First-principles data

When L12 titanium trialuminide is calculated with r²SCAN, the spin polarisation of the current, negative for the minority spin is 0.00 %, the lowest plasma frequency of any direction is 6.05 eV, the highest plasma frequency of any direction is 6.05 eV, the resistivity times mean free path is 9.4 10⁻¹⁶ Ω m², the resistivity times mean free path, along the best axis is 9.4 10⁻¹⁶ Ω m² and the resistivity times mean free path, along the worst axis is 9.4 10⁻¹⁶ Ω m².

We ran r²SCAN on NbFeAl (Amm2) and found that its spin polarisation of the current, negative for the minority spin is 23 %, its lowest plasma frequency of any direction is 1.93 eV, its highest plasma frequency of any direction is 2.17 eV, its resistivity times mean free path is 26.3 10⁻¹⁶ Ω m², its resistivity times mean free path, along the best axis is 23.6 10⁻¹⁶ Ω m² and its resistivity times mean free path, along the worst axis is 28.0 10⁻¹⁶ Ω m².

When MnNi₄Ga₃ (P4/mmm) is calculated with r²SCAN, the spin polarisation of the current, negative for the minority spin is 0.00 %, the lowest plasma frequency of any direction is 2.88 eV, the highest plasma frequency of any direction is 5.20 eV, the resistivity times mean free path is 10.9 10⁻¹⁶ Ω m², the resistivity times mean free path, along the best axis is 8.5 10⁻¹⁶ Ω m² and the resistivity times mean free path, along the worst axis is 25.2 10⁻¹⁶ Ω m².

We ran r²SCAN on SrCu₅Al₇ (Imm2) and found that its spin polarisation of the current, negative for the minority spin is 0.00 %, its lowest plasma frequency of any direction is 4.67 eV, its highest plasma frequency of any direction is 5.66 eV, its resistivity times mean free path is 15.9 10⁻¹⁶ Ω m², its resistivity times mean free path, along the best axis is 13.0 10⁻¹⁶ Ω m² and its resistivity times mean free path, along the worst axis is 18.4 10⁻¹⁶ Ω m².

We ran r²SCAN on ThCr2Si2-type LaCo₂Si₂ and found that its spin polarisation of the current, negative for the minority spin is 0.00 %, its lowest plasma frequency of any direction is 3.28 eV, its highest plasma frequency of any direction is 4.14 eV, its resistivity times mean free path is 15.3 10⁻¹⁶ Ω m², its resistivity times mean free path, along the best axis is 11.8 10⁻¹⁶ Ω m² and its resistivity times mean free path, along the worst axis is 18.0 10⁻¹⁶ Ω m².

We ran r²SCAN on LaIr₆Si₄ (P-6m2) and found that its spin polarisation of the current, negative for the minority spin is 0.00 %, its lowest plasma frequency of any direction is 2.31 eV, its highest plasma frequency of any direction is 3.18 eV, its resistivity times mean free path is 30.1 10⁻¹⁶ Ω m², its resistivity times mean free path, along the best axis is 23.8 10⁻¹⁶ Ω m² and its resistivity times mean free path, along the worst axis is 34.7 10⁻¹⁶ Ω m².

When CaPd2Al3 (P6/mmm) is calculated with r²SCAN, the spin polarisation of the current, negative for the minority spin is 0.00 %, the lowest plasma frequency of any direction is 5.43 eV, the highest plasma frequency of any direction is 5.90 eV, the resistivity times mean free path is 11.5 10⁻¹⁶ Ω m², the resistivity times mean free path, along the best axis is 11.0 10⁻¹⁶ Ω m² and the resistivity times mean free path, along the worst axis is 11.8 10⁻¹⁶ Ω m².

When FeGaAl (P4/nmm) is calculated with r²SCAN, the spin polarisation of the current, negative for the minority spin is 0.00 %, the lowest plasma frequency of any direction is 0.84 eV, the highest plasma frequency of any direction is 0.91 eV, the resistivity times mean free path is 245.8 10⁻¹⁶ Ω m², the resistivity times mean free path, along the best axis is 239.0 10⁻¹⁶ Ω m² and the resistivity times mean free path, along the worst axis is 260.8 10⁻¹⁶ Ω m².

When Nb2W3Mo2 (R-3m) is calculated with r²SCAN, the spin polarisation of the current, negative for the minority spin is 0.00 %, the lowest plasma frequency of any direction is 6.18 eV, the highest plasma frequency of any direction is 6.67 eV, the resistivity times mean free path is 9.6 10⁻¹⁶ Ω m², the resistivity times mean free path, along the best axis is 9.4 10⁻¹⁶ Ω m² and the resistivity times mean free path, along the worst axis is 10.0 10⁻¹⁶ Ω m².

When HfZnAl (Cmmm) is calculated with r²SCAN, the spin polarisation of the current, negative for the minority spin is 0.00 %, the lowest plasma frequency of any direction is 3.29 eV, the highest plasma frequency of any direction is 5.01 eV, the resistivity times mean free path is 16.7 10⁻¹⁶ Ω m², the resistivity times mean free path, along the best axis is 11.0 10⁻¹⁶ Ω m² and the resistivity times mean free path, along the worst axis is 25.3 10⁻¹⁶ Ω m².

When LaIr₃Ge₂ (Imma) is calculated with r²SCAN, the spin polarisation of the current, negative for the minority spin is 0.00 %, the lowest plasma frequency of any direction is 1.99 eV, the highest plasma frequency of any direction is 4.61 eV, the resistivity times mean free path is 33.1 10⁻¹⁶ Ω m², the resistivity times mean free path, along the best axis is 17.8 10⁻¹⁶ Ω m² and the resistivity times mean free path, along the worst axis is 62.9 10⁻¹⁶ Ω m².

We ran r²SCAN on PtCu2Zn (P4/mmm) and found that its spin polarisation of the current, negative for the minority spin is 0.00 %, its lowest plasma frequency of any direction is 4.89 eV, its highest plasma frequency of any direction is 7.36 eV, its resistivity times mean free path is 12.4 10⁻¹⁶ Ω m², its resistivity times mean free path, along the best axis is 10.4 10⁻¹⁶ Ω m² and its resistivity times mean free path, along the worst axis is 20.5 10⁻¹⁶ Ω m².

When Gd₂MgIr₂ (Immm) is calculated with r²SCAN, the spin polarisation of the current, negative for the minority spin is 0.00 %, the lowest plasma frequency of any direction is 2.84 eV, the highest plasma frequency of any direction is 3.87 eV, the resistivity times mean free path is 19.2 10⁻¹⁶ Ω m², the resistivity times mean free path, along the best axis is 14.6 10⁻¹⁶ Ω m² and the resistivity times mean free path, along the worst axis is 29.7 10⁻¹⁶ Ω m².

We ran r²SCAN on Zr₅Co₄Ni (Cmcm) and found that its spin polarisation of the current, negative for the minority spin is 0.00 %, its lowest plasma frequency of any direction is 1.84 eV, its highest plasma frequency of any direction is 2.37 eV, its resistivity times mean free path is 24.3 10⁻¹⁶ Ω m², its resistivity times mean free path, along the best axis is 19.5 10⁻¹⁶ Ω m² and its resistivity times mean free path, along the worst axis is 28.3 10⁻¹⁶ Ω m².

When PtCuAl₄ (P4/mmm) is calculated with r²SCAN, the spin polarisation of the current, negative for the minority spin is 0.00 %, the lowest plasma frequency of any direction is 6.87 eV, the highest plasma frequency of any direction is 7.71 eV, the resistivity times mean free path is 9.5 10⁻¹⁶ Ω m², the resistivity times mean free path, along the best axis is 8.8 10⁻¹⁶ Ω m² and the resistivity times mean free path, along the worst axis is 11.4 10⁻¹⁶ Ω m².

We ran r²SCAN on MnIr₃ (P6₃/mmc) and found that its spin polarisation of the current, negative for the minority spin is 0.00 %, its lowest plasma frequency of any direction is 2.74 eV, its highest plasma frequency of any direction is 3.75 eV, its resistivity times mean free path is 13.2 10⁻¹⁶ Ω m², its resistivity times mean free path, along the best axis is 9.0 10⁻¹⁶ Ω m² and its resistivity times mean free path, along the worst axis is 17.1 10⁻¹⁶ Ω m².

When CoAl4 (Imma) is calculated with r²SCAN, the spin polarisation of the current, negative for the minority spin is 0.00 %, the lowest plasma frequency of any direction is 3.33 eV, the highest plasma frequency of any direction is 5.41 eV, the resistivity times mean free path is 17.2 10⁻¹⁶ Ω m², the resistivity times mean free path, along the best axis is 11.3 10⁻¹⁶ Ω m² and the resistivity times mean free path, along the worst axis is 28.1 10⁻¹⁶ Ω m².

We ran r²SCAN on ScCu₃Al₂ (P6₃/mmc) and found that its spin polarisation of the current, negative for the minority spin is 0.00 %, its lowest plasma frequency of any direction is 2.75 eV, its highest plasma frequency of any direction is 5.46 eV, its resistivity times mean free path is 15.4 10⁻¹⁶ Ω m², its resistivity times mean free path, along the best axis is 11.4 10⁻¹⁶ Ω m² and its resistivity times mean free path, along the worst axis is 50.6 10⁻¹⁶ Ω m².

We ran r²SCAN on La₂Ni₄ZnGe₃ (P-4m2) and found that its spin polarisation of the current, negative for the minority spin is 0.00 %, its lowest plasma frequency of any direction is 2.97 eV, its highest plasma frequency of any direction is 4.13 eV, its resistivity times mean free path is 14.9 10⁻¹⁶ Ω m², its resistivity times mean free path, along the best axis is 12.4 10⁻¹⁶ Ω m² and its resistivity times mean free path, along the worst axis is 25.5 10⁻¹⁶ Ω m².

We ran r²SCAN on B2 zirconium cobalt and found that its spin polarisation of the current, negative for the minority spin is 44 %, its lowest plasma frequency of any direction is 5.11 eV, its highest plasma frequency of any direction is 5.11 eV, its resistivity times mean free path is 10.9 10⁻¹⁶ Ω m², its resistivity times mean free path, along the best axis is 10.9 10⁻¹⁶ Ω m² and its resistivity times mean free path, along the worst axis is 10.9 10⁻¹⁶ Ω m².

We ran r²SCAN+rVV10 on Ba₂RhCu (P6₃/mmc) and found that its spin polarisation of the current, negative for the minority spin is 0.00 %, its root-mean-square Fermi velocity is 4.24 10⁵ m/s, its lowest plasma frequency of any direction is 1.76 eV, its resistivity times mean free path is 52.3 10⁻¹⁶ Ω m², its resistivity times mean free path, along the best axis is 35.9 10⁻¹⁶ Ω m² and its resistivity times mean free path, along the worst axis is 67.7 10⁻¹⁶ Ω m².

When Zr₂Ir (I4/mcm) is calculated with r²SCAN, the spin polarisation of the current, negative for the minority spin is 0.00 %, the lowest plasma frequency of any direction is 3.25 eV, the highest plasma frequency of any direction is 3.45 eV, the resistivity times mean free path is 15.0 10⁻¹⁶ Ω m², the resistivity times mean free path, along the best axis is 13.6 10⁻¹⁶ Ω m² and the resistivity times mean free path, along the worst axis is 15.8 10⁻¹⁶ Ω m².

We ran r²SCAN on Ta₂NiRh₅ (Pbam) and found that its spin polarisation of the current, negative for the minority spin is 0.00 %, its lowest plasma frequency of any direction is 3.76 eV, its highest plasma frequency of any direction is 3.98 eV, its resistivity times mean free path is 13.1 10⁻¹⁶ Ω m², its resistivity times mean free path, along the best axis is 12.2 10⁻¹⁶ Ω m² and its resistivity times mean free path, along the worst axis is 13.7 10⁻¹⁶ Ω m².

When Mn4Al11 (P-1) is calculated with r²SCAN, the spin polarisation of the current, negative for the minority spin is 2 %, the lowest plasma frequency of any direction is 1.89 eV, the highest plasma frequency of any direction is 2.91 eV, the resistivity times mean free path is 29.3 10⁻¹⁶ Ω m², the resistivity times mean free path, along the best axis is 23.3 10⁻¹⁶ Ω m² and the resistivity times mean free path, along the worst axis is 43.9 10⁻¹⁶ Ω m².

We ran r²SCAN on ErNiAl₂ (Cmcm) and found that its spin polarisation of the current, negative for the minority spin is 0.00 %, its lowest plasma frequency of any direction is 3.17 eV, its highest plasma frequency of any direction is 4.88 eV, its resistivity times mean free path is 17.2 10⁻¹⁶ Ω m², its resistivity times mean free path, along the best axis is 11.8 10⁻¹⁶ Ω m² and its resistivity times mean free path, along the worst axis is 25.8 10⁻¹⁶ Ω m².

When MnCo₈ (I4/mmm) is calculated with r²SCAN, the spin polarisation of the current, negative for the minority spin is 71 %, the lowest plasma frequency of any direction is 6.11 eV, the highest plasma frequency of any direction is 6.15 eV, the resistivity times mean free path is 9.2 10⁻¹⁶ Ω m², the resistivity times mean free path, along the best axis is 7.1 10⁻¹⁶ Ω m² and the resistivity times mean free path, along the worst axis is 10.8 10⁻¹⁶ Ω m².

We ran r²SCAN on Fe₅Co₆Al (Immm) and found that its spin polarisation of the current, negative for the minority spin is 94 %, its lowest plasma frequency of any direction is 5.79 eV, its highest plasma frequency of any direction is 6.08 eV, its resistivity times mean free path is 13.7 10⁻¹⁶ Ω m², its resistivity times mean free path, along the best axis is 13.0 10⁻¹⁶ Ω m² and its resistivity times mean free path, along the worst axis is 14.8 10⁻¹⁶ Ω m².

We ran r²SCAN on Zr₂CuAl₅ (I4/mmm) and found that its spin polarisation of the current, negative for the minority spin is 0.00 %, its lowest plasma frequency of any direction is 4.31 eV, its highest plasma frequency of any direction is 4.69 eV, its resistivity times mean free path is 17.9 10⁻¹⁶ Ω m², its resistivity times mean free path, along the best axis is 16.3 10⁻¹⁶ Ω m² and its resistivity times mean free path, along the worst axis is 18.8 10⁻¹⁶ Ω m².

We ran r²SCAN on ZrAl₂ (zirconium dialuminide) (Cmmm) and found that its spin polarisation of the current, negative for the minority spin is 0.00 %, its lowest plasma frequency of any direction is 3.19 eV, its highest plasma frequency of any direction is 4.22 eV, its resistivity times mean free path is 21.9 10⁻¹⁶ Ω m², its resistivity times mean free path, along the best axis is 16.4 10⁻¹⁶ Ω m² and its resistivity times mean free path, along the worst axis is 28.9 10⁻¹⁶ Ω m².

When TiAl₂ (I4₁/amd) is calculated with r²SCAN, the spin polarisation of the current, negative for the minority spin is 0.00 %, the lowest plasma frequency of any direction is 2.70 eV, the highest plasma frequency of any direction is 3.66 eV, the resistivity times mean free path is 21.2 10⁻¹⁶ Ω m², the resistivity times mean free path, along the best axis is 17.6 10⁻¹⁶ Ω m² and the resistivity times mean free path, along the worst axis is 35.5 10⁻¹⁶ Ω m².

When Ti₂Ta₄Al₇ (R-3m) is calculated with r²SCAN, the spin polarisation of the current, negative for the minority spin is 23 %, the lowest plasma frequency of any direction is 2.70 eV, the highest plasma frequency of any direction is 3.06 eV, the resistivity times mean free path is 18.0 10⁻¹⁶ Ω m², the resistivity times mean free path, along the best axis is 17.0 10⁻¹⁶ Ω m² and the resistivity times mean free path, along the worst axis is 20.2 10⁻¹⁶ Ω m².

We ran r²SCAN on DyCoGa (Pnma) and found that its spin polarisation of the current, negative for the minority spin is 0.00 %, its lowest plasma frequency of any direction is 1.89 eV, its highest plasma frequency of any direction is 2.78 eV, its resistivity times mean free path is 24.2 10⁻¹⁶ Ω m², its resistivity times mean free path, along the best axis is 18.4 10⁻¹⁶ Ω m² and its resistivity times mean free path, along the worst axis is 35.8 10⁻¹⁶ Ω m².